First-principles data

With ωB97M-V//ωB97X-D3(BJ), we obtain for the gas-phase dissociation Nb(NtBu)H⁺ → NbH⁺ + NtBu (remark: not checked against measurements; unsure, as CCSD(T) disagrees) a dissociation energy at 0 K of 5.68 eV. With ωB97M-V//ωB97X-D3(BJ), we obtain for the gas-phase dissociation CuCl2⁻ → CuCl + Cl⁻ (remark: not checked against measurements; the double hybrid and the other functionals disagree) a dissociation energy at 0 K of 3.15 eV. With ωB97M-V//ωB97X-D3(BJ), we obtain for the gas-phase dissociation Zr(OMe)4(OH2)⁺ → Zr(OMe)4⁺ + H2O (remark: not checked against measurements) a dissociation energy at 0 K of 1.10 eV. Calculations on the gas-phase dissociation RhH(PF3)2⁻ → RhH(PF3)⁻ + PF3 with ωB97M-V//ωB97X-D3(BJ) (remark: not checked against measurements) yield a dissociation energy at 0 K of 1.66 eV. With ωB97M-V//ωB97X-D3(BJ), we obtain for the gas-phase dissociation AlMe3(NHMe2)⁺ → AlMe3⁺ + HNMe2 (remark: not checked against measurements) a dissociation energy at 0 K of 2.20 eV. Calculations on the dissociation of Mo(O)HCl⁻ into MoOCl and H⁻ in the gas phase with ωB97M-V//ωB97X-D3(BJ) (remark: not checked against measurements) yield a dissociation energy at 0 K of 3.97 eV. With ωB97M-V//ωB97X-D3(BJ), we obtain for the gas-phase dissociation InCl(OEt)⁻ → In(OEt)⁻ + Cl (remark: not checked against measurements) a dissociation energy at 0 K of 4.89 eV. With ωB97M-V//ωB97X-D3(BJ), we obtain for the gas-phase dissociation Ta(OEt)3⁺ → Ta(OEt)2⁺ + OEt (remark: not checked against measurements; a ground state's spin is unsure; spin-contaminated; a structure keeps a stray imaginary mode) a dissociation energy at 0 K of 5.61 eV. Calculations on the reaction WCl⁻(g) → W(g) + Cl⁻(g) with ωB97M-V//ωB97X-D3(BJ) (remark: not checked against measurements; includes a large, rough spin-orbit shift; a ground state's spin is unsure) yield a dissociation energy at 0 K of 2.38 eV. Calculations on the SiH⁺ + SiH3 dissociation channel of isolated SiH3SiH⁺ with ωB97M-V//ωB97X-D3(BJ) (remark: not checked against measurements) yield a dissociation energy at 0 K of 2.16 eV. With ωB97M-V//ωB97X-D3(BJ), we obtain for the gas-phase dissociation SnMe3Et⁺ → SnMe2Et⁺ + CH3 (remark: not checked against measurements) a dissociation energy at 0 K of 1.09 eV. Calculations on Co(NO)⁻(g) → Co(g) + NO⁻(g) with ωB97M-V//ωB97X-D3(BJ) (remark: not checked against measurements; the double hybrid and the other functionals disagree; spin-contaminated) yield a dissociation energy at 0 K of 2.47 eV. With ωB97M-V//ωB97X-D3(BJ), we obtain for the gas-phase dissociation SnH2(OH2)⁺ (in loosely held pieces) → SnH2 + H2O⁺ (remark: not checked against measurements) a dissociation energy at 0 K of 5.86 eV. Calculations on the gas-phase dissociation GeCl3(OAc)⁺ → GeCl3 + OAc⁺ (rearranged) with ωB97M-V//ωB97X-D3(BJ) (remark: not checked against measurements) yield a dissociation energy at 0 K of 1.32 eV. Calculations on the gas-phase dissociation OsOF2⁻ → OsOF⁻ + F with ωB97M-V//ωB97X-D3(BJ) (remark: not checked against measurements) yield a dissociation energy at 0 K of 4.42 eV. Calculations on the reaction NS⁺(g) → N⁺(g) + S(g) with ωB97M-V//ωB97X-D3(BJ) (remark: not checked against measurements) yield a dissociation energy at 0 K of 10.53 eV. Calculations on the separation of the isolated, weakly bound cluster anion CH2FBr⁻ into CH2Br and F⁻ with ωB97M-V//ωB97X-D3(BJ) (remark: not checked against measurements) yield a dissociation energy at 0 K of 2.00 eV. Calculations on the gas-phase dissociation InH2(SiMe3)⁺ (in loosely held pieces) → InH2⁺ + SiMe3 with ωB97M-V//ωB97X-D3(BJ) (remark: not checked against measurements) yield a dissociation energy at 0 K of 2.70 eV. Calculations on the dissociation of gaseous CoF2(OH)⁻ into CoF2 and OH⁻ with ωB97M-V//ωB97X-D3(BJ) (remark: not checked against measurements) yield a dissociation energy at 0 K of 3.68 eV. Calculations on the gas-phase dissociation HfCp(OH)2⁻ → HfCp(OH)⁻ + OH with ωB97M-V//ωB97X-D3(BJ) (remark: not checked against measurements) yield a dissociation energy at 0 K of 5.31 eV. Calculations on the gas-phase dissociation SiCpH2⁻ (rearranged) → SiCpH + H⁻ with ωB97M-V//ωB97X-D3(BJ) (remark: not checked against measurements) yield a dissociation energy at 0 K of 2.95 eV. Calculations on the gas-phase dissociation AlH2(NHtBu)⁺ → AlH(NHtBu)⁺ + H with ωB97M-V//ωB97X-D3(BJ) (remark: not checked against measurements) yield a dissociation energy at 0 K of 1.42 eV. With ωB97M-V//ωB97X-D3(BJ), we obtain for the gas-phase dissociation CoMe(CO)⁻ → Co(CO)⁻ + CH3 (remark: not checked against measurements; the double hybrid and the other functionals disagree; spin-contaminated) a dissociation energy at 0 K of 3.23 eV. With ωB97M-V//ωB97X-D3(BJ), we obtain for the HfF2Cl + Cl⁺ dissociation channel of isolated HfF2Cl2⁺ (remark: not checked against measurements) a dissociation energy at 0 K of 6.71 eV.